Compound  Symmetry  System  Method  Remark  Result
ordered Ta₀.₅Nb₀.₅V₅  C2/m, #12  -  GGA-PBEsol  -  volume 13.8 Å³/atom
Zr5Co  P4/mmm  -  HSE  -  theoretical band gap 0.00 eV
Ca₃MgO₄  Cmmm, #65  +1.6% [001] uniaxial strain  rigid-ion Morse (force field)  -  volume 12.8 Å³/atom
CdMgPt₂Al  I4̄m2, #119  -  GGA-PBEsol  -  lowest optical phonon at the zone centre (negative if imaginary) 71.26 cm⁻¹
KNaHgF₆  P312, #149  -  HISS+SOC  -  volume 18.1 Å³/atom
SnZnSeTe  Pm, #6  -  optB88-vdW  -  theoretical band gap 0.15 eV
Y₃RhAl₃Ge₂  P6̄2m, #189  -  PET-OMat-S (machine-learned potential)  -  shear modulus (Hill average) 59.35 GPa; Young's modulus (Hill average) 145.7 GPa; elastic constant C11 144.8 GPa; elastic constant C12 48.26 GPa; elastic constant C13 62.87 GPa; elastic constant C33 168.8 GPa
BaSrSi  F4̄3m, #216  -  HSE12  -  theoretical smallest direct gap 0.741 eV
AlB₄N₅  I4̄m2, #119  at 7.5 GPa  HSE06+BSE  -  binding energy of the lowest direct exciton 0.383 eV; refractive index at 589 nm with excitons 2.146
BaV₂F₆  P3̄1m, #162  -  r2SCAN+D3(BJ)-ATM  not the ground state  energy of formation -3.39 eV/atom
In₂Au₂Sn  P3̄m1, #164  -  MACE-MPA-0 (machine-learned potential)  -  bulk modulus 46 GPa
Zr₂PdCu  P4/mmm, #123  -  GGA-PBEsol  -  energy of formation -0.37 eV/atom
NbCoIrSi₂  I4̄m2, #119  -  r²SCAN  -  density 9.607 g/cm³; mean distance to the nearest neighbour 2.410 Å; lattice constant a 3.736 Å; lattice constant c 9.910 Å; mean distance from the Ir site to its 4 nearest neighbours 2.295 Å
MgSc₂Se₄  R3̄m, #166  -  rVV10  -  mean electron mass 1.91 m_e
HgZn₂CdSSe₃  Cm, #8  -  HSE  -  density 5.888 g/cm³; mean distance to the nearest neighbour 2.472 Å; lattice constant a 13.76 Å; lattice constant b 4.116 Å; lattice constant c 7.203 Å; β of the conventional cell 99.83 °
Ba₂TiTaO₆  P4/mmm, #123  -  PET-OMAD-S (machine-learned potential)  -  elastic constant C44 99.49 GPa; Poisson's ratio (Hill average) 0.244; longitudinal speed of sound in a polycrystal 6.453 km/s; transverse speed of sound in a polycrystal 3.756 km/s; elastic Debye temperature 525.9 K
Ru₂IrNi₂Al₅  P4mm, #99  +3% [100] uniaxial strain  r²SCAN  -  lattice constant c 14.29 Å; density 8.341 g/cm³; mean distance to the nearest neighbour 2.533 Å; shortest distance from Al to its first shell of neighbours 2.494 Å; longest distance from Al to its first shell of neighbours 3.063 Å; mean transverse strain -0.888 %
ordered Cd₀.₇₅Zn₀.₂₅O  Cmmm, #65  -  GGA-PBEsol  -  volume 12.3 Å³/atom
TaNb₂Si₂C₅  P3m1, #156  -  HSE  -  density of states within about 0.2 eV of the Fermi level 0.194 states/eV per atom
ordered Mg₀.₈₇₅Cd₀.₁₂₅O  Pmmm, #47  at the lattice parameters of Mg₇ZnO₈  r²SCAN  -  theoretical band gap 4.04 eV
Be₂Cd₃STe₄  Imm2, #44  -  optB86b-vdW  -  theoretical band gap 0.91 eV
RhSn₂  Fm3̄m, #225  biaxially strained by +1% in the (001) plane  PET-MAD-S 1.6 (machine-learned potential)  without LO-TO splitting  top optical phonon 160 cm-1
MgTiRhTl  F4̄3m, #216  -  TM  -  energy of formation -0.20 eV/atom
Ba₂SrAs₂  P3̄m1, #164  biaxially strained by -0.75% in the (0001) plane  HSE  -  volume 36.3 Å³/atom
CsTlO₂  R3̄m, #166  biaxially strained by -2.25% in the (0001) plane  r2SCAN+D3(BJ)-ATM  -  static permittivity 14.8
Pt₃Pb  Pm3̄m, #221  at the lattice parameters of Pt₃Al  HSE  -  theoretical band gap 0.00 eV
ThOF₂  Pmmn, #59  -  MS0  -  theoretical smallest direct gap 5.022 eV
NbIrSn  F4̄3m, #216  ε_biax = +1.6% in the (001) plane, all other strains zero  r²SCAN  -  mean distance to the nearest neighbour 2.715 Å; shortest distance from Nb to its first shell of neighbours 2.715 Å; longest distance from Nb to its first shell of neighbours 2.715 Å
Ti4Pt4Sn3Si  P-43m  -  r²SCAN  -  volume 19.0 Å³/atom
Cr2FeCoAl8  I4/mmm  -  GGA-PBEsol  not the ground state  elastic constant C13 101.6 GPa; elastic constant C33 189.4 GPa; elastic constant C44 152.2 GPa; largest spin moment on one atom 1.775 μB; Poisson's ratio (Hill average) 0.252; longitudinal speed of sound in a polycrystal 7.366 km/s
AlFBrI  R3m, #160  at the lattice parameters of ScFBrI  rVV10  without LO-TO splitting  top optical phonon 328 cm-1
BaMgBiF  P4/nmm, #129  biaxially strained by +1% in the (001) plane  r2SCAN+D3(BJ)  -  lowest optical phonon at the zone centre (negative if imaginary) 59.96 cm⁻¹; mean electronic relative permittivity 7.192; long-wavelength refractive index (mean over directions) 2.682